DFT results

## InBiO3 (space group #8)
HSE06 results
mean In-site bond distance (CN = 5): 2.120 Å